Computed values

Within r²SCAN, orthorhombic Ga$_2$AlP$_3$ (gallium aluminum phosphide) [#51] is found to have a net magnetic moment of 0.00 μB/atom. Within r²SCAN, Sc2MoB5 [Cmcm] is found to have a net magnetic moment of 0.00 μB/atom. Within r²SCAN, orthorhombic TiTa$_5$W$_5$B$_2$ (titanium tantalum tungsten boride) [#38] is found to have a net magnetic moment of 0.00 μB/atom. Within r²SCAN+rVV10, cubic LiMg$_4$Cu$_4$Ge$_4$ (lithium magnesium copper germanide) [#215] is found to have a net magnetic moment of 0.00 μB/atom. tetragonal Pd$_{17}$Ga$_5$Th$_{10}$O$_{18}$ (palladium gallium thorium oxide) [#139] was studied in r²SCAN, where its net magnetic moment equals 0.00 μB/atom. Within r²SCAN+U+rVV10, tetragonal K$_5$MnZrNbO$_5$F$_6$ [#113] is found to have a net magnetic moment of 0.00 μB/atom. orthorhombic K$_2$ZrO$_3$ (potassium zirconium oxide) [#36] was studied in HSE06+D3, where its net magnetic moment equals 0.00 μB/atom. Li2PdSn [F-43m] was studied in r²SCAN, where its net magnetic moment equals 0.00 μB/atom. Within r²SCAN+D4, monoclinic HgSe (mercury selenide) [#15] is found to have a net magnetic moment of 0.00 μB/atom. Within r²SCAN+U, monoclinic Bi$_2$MgCo$_2$O$_8$ (bismuth magnesium cobalt oxide) [#12] is found to have a net magnetic moment of 0.00 μB/atom. Within r²SCAN, hexagonal TaB$_2$ (tantalum boride) [#194] (remark: the magnetic order is undecided) is found to have a net magnetic moment of 0.22 μB/atom. orthorhombic CuCl$_2$ (copper chloride) [#55] was studied in r²SCAN+rVV10 (remark: the magnetic order is undecided), where its net magnetic moment equals 0.00 μB/atom.